First-principles data

With HSE06+D3(BJ), we obtain for PtNb2Se6 (C2/m) a density of states within about 0.4 eV of the Fermi level of 0.131 states/eV per atom. Calculations on K substituting for Ba in BaYB12 (Fm-3m) (1 in 4) with OFR2 yield a substitution energy of 1.7 eV. With DFT (PBEsol), we obtain for a neutral vacancy on the germanium sublattice (site 7 of 7) in SnGe5 (Pmm2) (24-atom supercell) a density of states within about 0.4 eV of the Fermi level of 0.299 states/eV per atom. Calculations on the (100) surface of LaNi2BiSb (P4/nmm) (6.8 Å film) with MS-PBEl yield a density of states within about 0.2 eV of the Fermi level of 0.735 states/eV per atom. With PET-OMat-S (machine-learned potential), we obtain for TiVRuSi2 (Pmc2_1) a shear modulus (Hill average) of 103.8 GPa, a Young's modulus (Hill average) of 259.9 GPa, a highest zone-centre vibration of the computed cell of 456.4 cm⁻¹, a Poisson's ratio (Hill average) of 0.252, a longitudinal speed of sound in a polycrystal of 7.216 km/s and a transverse speed of sound in a polycrystal of 4.155 km/s. Calculations on a (1 1 0)-oriented surface of Ta3Cr (P4/mmm) (4.5 Å thick) with HISS+SOC (remark: doubtful: it includes the strain energy of another functional's geometry) yield a surface energy of 3.1 J/m². With hybrid DFT (HSE06), we obtain for SrIr2Si2 (I4/mmm) a density of states within about 0.4 eV of the Fermi level of 0.221 states/eV per atom. Calculations on Pb2Sn2SeTe3 (R-3m) with hybrid DFT (HSE06) yield a calculated band gap of 0.4 eV. With OFR2, we obtain for Pb4S7O (R3) a calculated band gap of 0.0 eV. With SevenNet-l3i5+D3(BJ) (machine-learned potential), we obtain for hafnium replacing lithium in ferroelectric LiTaO3 (R3c) (1 in every 8 substituted) a substitution energy of 1.1 eV. Calculations on neutral antisite niobium on the zirconium sublattice (site 3 of 3) in Zr6NbMoC8 (C2/m) (48-atom supercell) with DFT (r2SCAN) yield a density of states within about 0.4 eV of the Fermi level of 0.240 states/eV per atom. With AM05, we obtain for a (0 0 1)-oriented surface of GeSiO4 (P2_1/c) (4.7 Å thick) an electron affinity of 3.6 eV. With r2SCAN+SOC, we obtain for a neutral vacancy on the indium sublattice in Nb4InGaC2 (P-6m2) (32-atom supercell) a density of states within about 0.4 eV of the Fermi level of 0.439 states/eV per atom. Calculations on Hg2ZnSeTe2 (Cm) with DFT (PBEsol) yield a shear modulus (Hill average) of 17.08 GPa, a Young's modulus (Hill average) of 45.77 GPa, a Poisson's ratio (Hill average) of 0.340, a longitudinal speed of sound in a polycrystal of 3.104 km/s, a transverse speed of sound in a polycrystal of 1.528 km/s and an elastic Debye temperature of 163.8 K. Calculations on Ga substituting for Hg in Ag2HgSnSSe3 (Cm) (1 in 4) with DFT (PBEsol) yield a calculated gap between filled and empty levels of 0.000 eV. With PET-MAD-S 1.6 (machine-learned potential), we obtain for a neutral indium interstitial in In2Ga6N7Sb (Pm) (relative to the pure elements, supercell of 32 atoms) a defect formation energy of 0.3 eV.